First-principles data

Formula & Symmetry & System & Theory & Cleaving energy [J/m2] \\
\hline
rhombohedral CdAt$_{2}$ & R-3m, No. 166 & ultrathin sheet, 3 monolayers & rVV10 & 0.31 \\
BiSb5Se6Te3 & Cm & sheet, 2 layers & rVV10 & 0.43 \\
triclinic YAsS$_{4}$ & P-1, No. 2 & ultrathin sheet, 1 layer thick & rev-vdW-DF2 & 0.26 \\
monoclinic MoVTe$_{4}$ & Cm, No. 8 & ultrathin sheet, 2 monolayers & r2SCAN+D3(BJ) & 0.56 \\
orthorhombic AuInTe$_{2}$ & Pccm, No. 49 & ultrathin sheet, 1 layer thick & HSE06+D3 & 0.23 \\
Y2CBr2 & R-3m & sheet, 3 layers & rVV10 & 0.32 \\
SbP & R3m & sheet, 2 layers & rVV10 & 0.73 \\
trigonal BeTlSbCl$_{6}$ & P3, No. 143 & ultrathin sheet, 1 layer thick & r2SCAN+rVV10 & 0.42 \\
trigonal MnS$_{2}$O$_{6}$F$_{2}$ & P-3, No. 147 & ultrathin sheet, 3 monolayers & MACE-MPA-0+D3(BJ) (machine-learned potential) & 0.17 \\
monoclinic AgCrO$_{3}$F & C2/m, No. 12 & ultrathin sheet, 1 layer thick & PET-OMat-S+D3(BJ) (machine-learned potential) & 0.40 \\
monoclinic ZrVSe$_{4}$ & P2/m, No. 10 & ultrathin sheet, 1 layer thick & r2SCAN+D3(BJ) & 0.42 \\
orthorhombic AlGeTe$_{3}$ & Cmc2$_{1}$, No. 36 & ultrathin sheet, 2 monolayers & r2SCAN+rVV10 & 0.28 \\
monoclinic ordered BiSbS$_{1.5}$Te$_{1.5}$ & P2/m, No. 10 & ultrathin sheet, 3 monolayers & rVV10 & 0.38 \\
HgI2 & I41/amd & sheet, 1 layer & rVV10 & 0.34 \\
trigonal SiTe & P-3m1, No. 164 & ultrathin sheet, 1 layer thick & rVV10 & 0.38 \\
monoclinic PdSnSe$_{4}$ & C2/m, No. 12 & ultrathin sheet, 4 monolayers & SCAN+rVV10 & 0.36 \\